First-principles data

Crystal & Space group & Case & Theory & Remark & Result \\
\hline
gas-phase reaction RhH(CO)$_4$ + HCOOH → Rh(HCOO)(CO)$_4$ + H$_2$ & - & - & r²SCAN-D4//ωB97X-D3(BJ) & the same calculation in ωB97M-V missed its lab check on transition metals' reaction enthalpies & ΔH$_{rxn}$ at 298 K 46.2 kJ/mol \\
gaseous SeO & - & name: selenium monoxide & ωB97X-D3(BJ) & - & Hirshfeld charge q(Se) 0.24 e; Hirshfeld charge q(O) -0.24 e; Hirshfeld spin population on the Se atom 1.29; Hirshfeld spin population on the O atom 0.71 \\
S solute atom at the [001] symmetric tilt Σ5 (310) grain boundary in face-centred cubic Cu & - & 1 solute atom per 0.81 nm² & r²SCAN & only its sign was checked against measurements & Rice-Wang change in work of separation per solute atom, solute left in its as-cleaved position (negative if embrittling) -1.65 eV; W$_{sep}$(segregated) − W$_{sep}$(clean), as-cleaved solute position -0.33 J/m² \\
a-Si$_4$O$_5$N$_2$ & - & one triplet O2 molecule, site: one cell's bottleneck, ring: 6 Si, 1 N, 5 O, center to nearest atom of undisturbed glass: 2.01 Å, shortest contact: O–O 2.48 Å & PBE0-D3(BJ) on r²SCAN+rVV10 geometries & not checked against measurements; a learned potential made the glass; the search can miss sites where the gas takes an electron or reacts & permeation barrier (highest point on the lowest-barrier path through the glass, relative to the free gas) 1.46 eV; overall diffusion barrier along the optimal minimum-energy path (MEP) through the glass, referenced to the lowest-energy site 1.68 eV \\
ZnO (wurtzite) & - & ε = -1% (biaxial), (0001) film, collective wurtzite-to-wurtzite inversion via the layered-hexagonal geometry & HSE06 on r²SCAN+rVV10 geometries & - & theoretical bandgap (at the transition state) 2.9 eV \\
cleavage of the Ge-H bond in Ge(GeH$_3$)(OH)$_2$-H (Ge cluster model) by aqueous HF$_2$⁻ & - & plus 3 explicit H2O, etchant conc. 1 M, proceeding associatively & PBE0-D3(BJ)/SMD//B3LYP-D4 & this method missed its lab check; the change with temperature is unreliable; ωB97M-V's barriers for Ge and SiGe are far above those from measured etch rates & log10 of the Eyring rate constant per bond (s⁻¹) at 80 °C and 1 M etchant -4.9 \\
polar orthorhombic ZrO$_2$ (space group Pca2_1) with compensating V_O on 3.12% of O sites and Y on 12.5% of cation sites, the dopants filling adjacent cation planes normal to the b axis in turn & - & Zr$_{28}$Y$_4$O$_{62}$ supercell, zero stress & r²SCAN & not checked against measurements; the polar phase is strongly distorted & theoretical bandgap (counting any defect levels) 4.3 eV \\
unimolecular decomposition BCl$_2$(NSi$_2$H$_6$)⁻ → Cl⁻ + BCl(NSi$_2$H$_6$) in vacuum & - & - & ωB97M-V//ωB97X-D3(BJ) & not checked against measurements; the ion is at best metastable & ΔE$_{diss}$(0 K) 1.57 eV \\
YPt$_2$Si$_2$ & P4/nmm & cell and coordinates from the r²SCAN meta-GGA & HSE06 + Boltzmann transport with a constant mean free path & the same calculation in r2SCAN missed its lab check & ordinary Hall coefficient R$_0$ at 295 K in a weak field parallel to a (negative for electron-like carriers) 1.13 ×10⁻¹⁰ m³/C; low-field ordinary Hall coefficient R$_H$ at 295 K for B ∥ c 1.26 ×10⁻¹⁰ m³/C; ordinary Hall coefficient R$_0$ in the weak-field limit at 295 K, averaged over directions (negative for electron-like carriers) 1.18 ×10⁻¹⁰ m³/C \\
monoclinic HfO$_2$($\bar{1}$11) with hydroxyl coverages of 2.3 OH/nm² (terminal) and 2.3 OH/nm² (bridging) & - & reaction O-H* + Hf(OiPr)4 → O-Hf(OiPr)3* + iPrOH (first ligand exchange), 1.31 nm² slab cell & transition-state theory on ωB97M-V//r²SCAN+rVV10 & r2SCAN+rVV10 missed its lab check on barriers; the products lie above the transition state & log10 of the rate coefficient in s⁻¹ for crossing the barrier out of the adsorbed state at 100 °C 4.1; log10 of the rate coefficient in s⁻¹ for crossing the barrier out of the adsorbed state at 200 °C 5.9; log10 of the rate coefficient in s⁻¹ for crossing the barrier out of the adsorbed state at 300 °C 7.1; log10 of the rate coefficient in s⁻¹ for crossing the barrier out of the adsorbed state at 400 °C 8.0 \\
O$_2$_ad → 2 O_ad on W(110) & - & - & harmonic transition-state theory on RPBE//rev-vdW-DF2 & it probably has a faster way to split; the saddle is mainly another motion than the bond's breaking & log10 of the forward rate constant in s⁻¹ at 200 °C 10.6; log10 of the forward rate constant in s⁻¹ at 300 °C 10.9; log10 of the forward rate constant in s⁻¹ at 400 °C 11.2; log10 of the reverse rate constant in s⁻¹ at 300 °C, per site at unit coverages -44.3; log10 of the reaction probability per incident gas molecule at 300 °C 0.0 \\
gaseous WF2Cl4⁺ & - & doublet, cation of: tetrachlorodifluorotungsten & ωB97X-D3(BJ) & - & r(W-F) (center to ligand) 1.819 Å; length of the shortest bond between central W and ligand Cl 2.184 Å; largest W–Cl separation between centre and ligand 2.394 Å; smallest Cl–W–Cl valence angle 64 degrees; widest angle at tungsten between two W–Cl bonds 158 degrees; smallest Cl–W–F bond angle 87 degrees \\
gaseous NbF4(NHMe)⁺ & - & doublet, cation of: tetrafluoro(methylamido)niobium & ωB97X-D3(BJ) & the ion is at best metastable & Hirshfeld charge q(Nb) 1.27 e; Hirshfeld atomic charge of each F -0.16 e; Hirshfeld charge on the methylamido ligand 0.37 e; Hirshfeld spin population on the Nb atom 0.03; Hirshfeld spin population on each F atom 0.00; Hirshfeld spin population on the methylamido ligand 0.95 \\
the gas-phase reaction MoO2Br2 + Si(NH2)4 → MoO2(NHSi(NH2)3)Br + HBr & - & second reactant: a molecular model of an amino group; surface modeled: silicon nitride & transition-state theory with Eckart tunneling on ωB97M-V//ωB97X-D3(BJ) & not checked against measurements; the pair has a much lower bound form, so the molecule may stay on the site instead; another of the model's groups binds in the highest saddle, which may lie too low & log₁₀ reaction probability per collision (100 °C, high-pressure limit) -5.5; log₁₀ reaction probability per collision (200 °C, high-pressure limit) -5.7; log₁₀ reaction probability per collision (300 °C, high-pressure limit) -5.9; log₁₀ reaction probability per collision (400 °C, high-pressure limit) -6.0 \\
clean Si(001)-2×1 & - & reaction SiH4(g) → SiH3* + H* (dissociative adsorption; SiH3 goes to the Ge atom and H to the Si atom) at neighbouring atoms of two dimers in one row (bare Si and bare Ge), 2.36 nm² cell & rev-vdW-DF2//r²SCAN+rVV10 & not checked against measurements & binding energy before reaction (negative if bound) -0.37 eV \\
cubic yttrium oxide & - & Au$_{Y}$ center, at the 24d position, 6 × O at ⟨d⟩ = 2.28 Å & HSE & - & closest gold–oxygen distance, charge state -2 2.02 Å; gold displacement from the lattice site in the -2 charge state 1.16 Å \\